{"formula": "CaCl2I2Rb2", "sg": "No. 139", "case": "at a pressure of 1.5 GPa", "xc": "GGA-PBEsol", "static dielectric constant": 6.8}